{"compound": "SiSeS", "space_group": "Ima2", "method": "HSE06 hybrid DFT", "computed smallest direct band-gap energy Eg,dir [eV]": 3.54}
{"compound": "monticellite (CaMgSiO4)", "space_group": "Pnma", "method": "HSE06 hybrid DFT", "computed smallest direct band-gap energy Eg,dir [eV]": 6.55}
{"compound": "KAg2AsSe4", "space_group": "I222", "method": "HSE06 hybrid DFT", "computed smallest direct band-gap energy Eg,dir [eV]": 0.47}
{"compound": "Mg2Al2Se3S2", "space_group": "P-3m1", "method": "HSE06 hybrid DFT", "computed smallest direct band-gap energy Eg,dir [eV]": 2.39, "computed E_gap with SO coupling [eV]": 2.25}